DFT results

Formula & Space group & System & Theory & Remark & Seebeck coefficient at 600 K (doping 1e+18 per cm³) [μV/K] & Seebeck coefficient at 600 K (doping 1e+19 per cm³) [μV/K] & Seebeck coefficient at 600 K (doping 1e+20 per cm³) [μV/K] & Seebeck coefficient at 600 K (doping 1e+21 per cm³) [μV/K] \\
\hline
CaAl2O4 & #11 & electrons as charge carriers & r²SCAN + spin-orbit coupling & - & -719 & -520 & -323 & -134 \\
Ag2ZnSiS4 & #31 & p-type transport & HSE06 + spin-orbit coupling & - & 663 & 465 & 273 & 108 \\
RbTl(SO4)2 & R32 & holes & r²SCAN + spin-orbit coupling & - & 787 & 589 & 391 & 200 \\
WMoTe4 & Cmm2 & electrons & HSE06 + spin-orbit coupling & - & -654 & -457 & -270 & -117 \\
CdSe & #225 & p-type transport & HSE06 + spin-orbit coupling & - & -24 & 216 & 366 & 183 \\
Ca2Ti3O8 & #12 & p-type transport & HSE06 + spin-orbit coupling & - & 792 & 593 & 396 & 202 \\
PtSnS & #29 & electrons as charge carriers & HSE06 + spin-orbit coupling & - & -542 & -349 & -182 & -78 \\
CaC2O4 & #53 & p-type transport & r²SCAN + spin-orbit coupling & The holes are so heavy that they may hop rather than move in bands, which the calculation assumes & 772 & 573 & 374 & 169 \\
Tl2PbCr2O8 & R-3m & electrons & r²SCAN + spin-orbit coupling & - & -666 & -468 & -270 & -98 \\
AgAuCl4 & #15 & p-type transport & HSE06 + spin-orbit coupling & - & 724 & 526 & 332 & 160 \\
Sr4CaS5 & #139 & p-type transport & HSE06 + spin-orbit coupling & - & 643 & 446 & 256 & 107 \\
UB2O6 & #15 & electrons as charge carriers & HSE06 + spin-orbit coupling & The electrons are so heavy that they may hop rather than move in bands, which the calculation assumes & -952 & -754 & -555 & -356 \\
HfSe2 & #166 & p-type transport & HSE06 + spin-orbit coupling & - & 511 & 318 & 154 & 54 \\
BaAg2S2 & P-3m1 & holes & HSE06 + spin-orbit coupling & - & 690 & 493 & 303 & 145 \\
CaSn2O3 & #62 & p-type transport & HSE06 + spin-orbit coupling & - & 687 & 489 & 293 & 112 \\
Sr2V2O7 & #12 & electrons as charge carriers & HSE06 + spin-orbit coupling & - & -791 & -593 & -395 & -202 \\